BeZrN2 in P3m1, No. 156 by HSE06 -> calculated least direct gap 3.61 eV
beta-MgH2 in Pa-3, No. 205, carriers: holes by PBEsol, with the gap widened to HSE06's -> electronic permittivity with the gap widened to HSE06's 4.2, static permittivity with the gap widened to HSE06's 38.1
Y3Sc3RuTe2 in P-62m by r2SCAN, from the Fermi surface -> mean plasma frequency 1.89 eV
CsP2 in P21/m, No. 11 by r2SCAN+rVV10 -> density 2.96 g/cm³, energy above competing phases 80 meV/atom, cohesive energy 3.12 eV/atom, states at Fermi level 0.20 per eV per atom
Li3C in R-3m by r2SCAN -> volume 11.8 Å³ per atom
Zr3I2Br4 in Cm by r2SCAN -> hole mass in the heaviest direction 21.33 mₑ, holes' distance to the next band at their edge 0.03 eV, electrons' least distance to the next band, among the states near their edge 0.13 eV, holes' least distance to the next band, among the states near their edge 0.00 eV, mean mass of the heavier carrier in r2SCAN 0.70 mₑ, contrast between the electrons' and the holes' directions in r2SCAN 17.6
RhReAs2Te2 in P21, No. 4 by r2SCAN+rVV10 -> energy of formation -0.33 eV per atom
CuAuI2 in C2/m, No. 12 by HSE06 -> calculated least direct gap 3.13 eV